When tetragonal HgIn (space group P4/mmm) is calculated with r2SCAN+rVV10, the density is 10.66 g/cm³, the cohesive energy is 1.68 eV/atom and the states at Fermi level is 0.418 per eV per atom.
We ran r2SCAN+U on hexagonal MoO3 (space group P63/mcm) (spin-restricted) and found that its density is 3.94 g/cm³. Experiment gives MoO3 (orthorhombic, Pnma) a density of 4.71 g/cm³.
When hexagonal PaMn2 (space group P63/mmc) is calculated with r2SCAN meta-GGA, the density is 11.00 g/cm³, the energy above competing phases is -23 meV/atom, the cohesive energy is 4.30 eV/atom and the states at Fermi level is 1.08 per eV per atom.
When orthorhombic ordered In0.25Ga0.75N (space group Pmn21) is calculated with r2SCAN meta-GGA, the density is 6.39 g/cm³, the energy above competing phases is 18 meV/atom and the cohesive energy is 4.23 eV/atom.
When ReB2-type OsB2 is calculated with HSE06+D3, the density is 13.45 g/cm³. Experimentally, OsB2 (orthorhombic, Pmmn) has a density of 12.83 g/cm³ (theoretical density).
When tetragonal Cu2Ga3AsSe2S2 (space group I-4m2) is calculated with r2SCAN meta-GGA, the density is 5.09 g/cm³, the energy above competing phases is 23 meV/atom and the cohesive energy is 3.60 eV/atom.
We ran r2SCAN+rVV10 on Nb5GaSn2 (space group I4/mcm) and found that its density is 8.78 g/cm³, its energy above competing phases is -22 meV/atom, its cohesive energy is 5.77 eV/atom and its states at Fermi level is 0.56 per eV per atom.
We ran r2SCAN meta-GGA on MgZn3O4 (space group P3m1) and found that its density is 5.00 g/cm³, its energy above competing phases is 27 meV/atom and its cohesive energy is 4.13 eV/atom.
When orthorhombic PbVO3 (space group Pnma) is calculated with r2SCAN+U, the density is 6.30 g/cm³ and the energy above competing phases is 23 meV/atom.
When K2HgZn2GeTe6 (space group C2/c) is calculated with r2SCAN meta-GGA, the density is 4.96 g/cm³, the energy above competing phases is 19 meV/atom and the cohesive energy is 2.48 eV/atom.
When orthorhombic Ba2Cu2O5 (space group Pna21) is calculated with r2SCAN+U, the density is 5.28 g/cm³ and the energy above competing phases is 40 meV/atom.
We ran r2SCAN meta-GGA on Suzuki phase Li6MgBr8 and found that its density is 3.54 g/cm³, its energy above competing phases is 4 meV/atom and its cohesive energy is 3.19 eV/atom.
We ran r2SCAN meta-GGA on orthorhombic RhGa3 (space group Cmcm) and found that its density is 8.33 g/cm³, its energy above competing phases is -1 meV/atom, its cohesive energy is 3.94 eV/atom and its states at Fermi level is 0.30 per eV per atom.
When trigonal B3AsSe2 (space group P3m1) is calculated with r2SCAN+rVV10, the density is 4.78 g/cm³, the energy above competing phases is 67 meV/atom and the cohesive energy is 4.69 eV/atom.
When orthorhombic InAlO3 (space group Pna21) is calculated with r2SCAN meta-GGA, the density is 5.59 g/cm³, the energy above competing phases is 70 meV/atom and the cohesive energy is 5.41 eV/atom.
We ran r2SCAN+rVV10 on trigonal Al6Si6B7N7Se6 (space group P3) and found that its density is 2.90 g/cm³, its energy above competing phases is 35 meV/atom and its cohesive energy is 5.47 eV/atom.
We ran r2SCAN+U on NaVO3 (space group Pm) and found that its density is 3.46 g/cm³. Measurements on NaVO3 (β, metamunirite, Pnma) find a density of 2.92 g/cm³ (calculated from unit cell, X-ray).
When cubic Bi3Co3O11 (space group Pn-3) is calculated with r2SCAN meta-GGA, the density is 9.05 g/cm³, the energy above competing phases is -10 meV/atom, the cohesive energy is 4.26 eV/atom and the states at Fermi level is 0.18 per eV per atom.
We ran r2SCAN meta-GGA on cubic BaLaScTaO6 (space group F-43m) and found that its density is 7.28 g/cm³, its energy above competing phases is 127 meV/atom, its cohesive energy is 6.91 eV/atom and its states at Fermi level is 0.34 per eV per atom.
When hexagonal La3MoC3 (space group P63/m) is calculated with r2SCAN meta-GGA, the density is 6.04 g/cm³, the energy above competing phases is 51 meV/atom, the cohesive energy is 5.98 eV/atom and the states at Fermi level is 0.16 per eV per atom.
When hexagonal In3MoS2 (space group P-6m2) is calculated with r2SCAN+rVV10, the density is 6.26 g/cm³, the cohesive energy is 3.80 eV/atom and the states at Fermi level is 0.267 per eV per atom.
We ran r2SCAN meta-GGA on tetragonal Mn2Co7Ge3 (space group I4/mmm) and found that its density is 8.89 g/cm³, its energy above competing phases is 2 meV/atom, its cohesive energy is 4.46 eV/atom and its states at Fermi level is 0.34 per eV per atom.
We ran r2SCAN+rVV10 on rhombohedral Y2ZnGaSiAsO2 (space group R3m) and found that its density is 5.37 g/cm³, its energy above competing phases is 122 meV/atom and its cohesive energy is 5.26 eV/atom.
When La3MoO6 (space group R-3) is calculated with r2SCAN+U, the density is 6.12 g/cm³ and the energy above competing phases is 45 meV/atom.